Computed values

the reaction H2* + Br* → HBr* + H* on Si-terminated TiSi(210) (axes b < c < a) was studied in rev-vdW-DF2 (remark: this method missed its lab check), where its activation energy E_a (reference: reactants adsorbed separately) equals 1.53 eV.

the surface reaction Ir(CH2CHCH2)3* + O* ⟶ Ir(CH2CHCH2)2* + CH2CH(CH2)O* on the Ir(211) slab was studied in optB88-vdW//rev-vdW-DF2 (remark: the same calculation in rev-vdW-DF2 missed its lab check; the path may rise further; a much lower path may exist; only an estimate, as no saddle converged; further bonds break past the saddle), where its activation energy E_a (reference: reactants adsorbed separately) equals 5.37 eV.

Within RPBE//rev-vdW-DF2, the reaction Ta(NH2)Cl2* + H* → Ta(NH2)Cl* + HCl* on N-terminated ε-TaN(10-11) (remark: a much lower path may exist; the saddle is mainly another motion than the bond's breaking; a reactant or product has no intact minimum) is found to have an activation energy E_a (reference: reactants adsorbed separately) of 2.90 eV.

the reaction Me-amd* + O* → CH3NC(CH3)NCH2* + OH* on Ru(0001) (Me-amd: N,N'-dimethylacetamidinate) was studied in optB88-vdW//rev-vdW-DF2 (remark: the same calculation in rev-vdW-DF2 missed its lab check), where its activation energy E_a (reference: reactants adsorbed separately) equals 1.42 eV.